{"compound": "TiSeTe", "system": "two-dimensional crystal", "method": "PET-OMat-S (machine-learned potential)", "average in-plane Young's modulus Y2D [N/m]": 44.79}